orthorhombic ordered In0.5Ga0.5N (space group Pmmn, orthorhombic) was studied in rev-vdW-DF2, where its density equals 6.696 g/cm³, its average distance from each atom to its closest neighbor equals 1.991 Å, its a equals 3.493 Å, its unit-cell parameter b equals 4.880 Å, its cell length c equals 6.185 Å and its average of the 3 shortest interatomic distances from the Ga site equals 1.946 Å.
monoclinic ordered Mg0.125Cd0.5Zn0.375O (space group Pm, monoclinic) (under uniaxial strain of +1.2% in the [001] direction) was studied in SevenNet-0 (machine-learned potential), where its atomic volume equals 15 Å³/atom.
trigonal Hf3SnS8 (space group P-3m1, trigonal) ((0001) plane strained biaxially by +2%) was studied in PBE+D3(BJ), where its atomic volume equals 22 Å³/atom.
trigonal SnNbGe2 (space group P3m1, trigonal) was studied in GGA-PBE, where its density equals 5.310 g/cm³, its average distance from each atom to its closest neighbor equals 2.579 Å, its a equals 4.218 Å, its cell length c equals 7.244 Å and its average of the 4 shortest interatomic distances from the Nb site equals 2.565 Å.
Within r²SCAN, tetragonal ordered Hf0.75Zr0.25O2 (space group P-4m2, tetragonal) is found to have an a of 3.571 Å, a cell length c of 10.38 Å, a density of 9.471 g/cm³ and an average distance from each atom to its closest neighbor of 2.058 Å.
Within GGA-PBE, MgSnO2 (space group P3m1) (on the lattice of MgZnO2) is found to have a density of electronic states g(E) within roughly 0.2 eV on either side of the Fermi level of 0.134 states/eV per atom.
Within r²SCAN, rhombohedral PtAl3 (space group R-3m, rhombohedral) is found to have a density of 7.362 g/cm³, an average distance from each atom to its closest neighbor of 2.639 Å, an a of 2.942 Å, a cell length c of 24.91 Å and an average of the 6 shortest interatomic distances from the Pt site of 2.594 Å.
tetragonal CuAl3 (space group P4/mmm, tetragonal) was studied in EAM (force field), where its atomic volume equals 16 Å³/atom.